Calculated properties

| formula | case | theory | remark | result |
|---|---|---|---|---|
| bare α-Al2O3 (0001) substrate | surface O atom (bonded to 3 Al, and to Al of the adsorbate; 0.2 Å below the adsorbate-free surface's top heavy atom; one of 3 alike) beside intact adsorbed AlMe3, adsorbate coverage of 0.73 per nm² | r2SCAN ΔSCF on r2SCAN+rVV10 geometries | its lab check passed, but had no case like this; at best metastable, as a reacted form is lower | O 1s BE (vs. E_vac of the adsorbate-free surface, one-point calibration to experiment) 536.25 eV; O 1s chemical shift referenced to the substrate's own O 1s line 0.91 eV; initial-state component of the O 1s binding energy shift with respect to the substrate line 0.62 eV; final-state relaxation term in BE(O 1s) − BE(substrate O 1s) 0.29 eV |
| hydroxylated α-cristobalite SiO2(101) (single silanols, 4.9 OH/nm²) | surface O atom (bonded to Si, and to Hf of the adsorbate; 0.2 Å above the adsorbate-free surface's top heavy atom) beside the adsorbed product of the step O-H* + Hf(MeCp)2Me(OMe) → O-Hf(MeCp)2(OMe)* + CH4, adsorbate coverage of 0.61 per nm² | HSE06 ΔSCF on r2SCAN+rVV10 geometries | its lab check passed, but had no case like this; the product may have lower forms | O 1s BE (vs. E_vac of the adsorbate-free surface, one-point calibration to experiment) 536.38 eV; O 1s chemical shift referenced to the substrate's own O 1s line -1.57 eV |